First-principles data

The reaction Zn(CH3)2(g) + H* → ZnCH3* + CH4(g) (exchange with a surface group; the molecule's C atom bonds to the surface group's H atom, and the rest of the molecule stays on the surface) at a surface P atom on InP(001) 2×2 surface under H coverage (one hydrogen bonded to each dimer, in-plane cell area 1.39 nm²) was studied in r²SCAN+rVV10 (remark: not checked against measurements), where its activation barrier (from the adsorbed state) equals 1.06 eV, its transition-state energy (relative to the separated reactants) equals 0.43 eV, its reverse barrier (from the adsorbed products) equals 1.84 eV and its overall barrier (largest rise from any state to a later one, desorption included) equals 1.06 eV.
Within RPBE, a Co_{Ti} center in alpha-Ti is found to have a local moment on the solute of 0.7 μB and a change in the total moment from the defect of 0.8 μB.
An O atom (bonded to 2 In and 2 Ga; to 2 In and 1 Ga without the defect; 2.46 Å from the defect) at an O vacancy holding one H (charge -1; as H on metal; the missing O was bonded to 1 In and 2 Ga; nearest metals Ga at 1.7 Å, Ga at 1.9 Å, In at 2.0 Å, In at 3.2 Å and Ga at 3.2 Å) in amorphous In-Ga-O with In:Ga = 3:1 was studied in r²SCAN (remark: such values missed their lab check; a learned potential made the glass; it may ionize in a larger cell; metals trap two of the electrons, and in HSE06 such forms are almost never as stable as charge +1), where its quadrupole coupling C_Q of ¹⁷O equals -2.83 MHz and its field-gradient asymmetry η equals 0.45.
the reaction Rh(cod)* → Rh* + cod* on Rh(211) (cod: 1,5-cyclooctadiene) was studied in r²SCAN+rVV10//rev-vdW-DF2 (remark: the same calculation in rev-vdW-DF2 missed its lab check; DFT didn't follow the whole path; the slab's lower magnetic state isn't used), where its activation barrier from the adsorbed reactant equals 1.39 eV.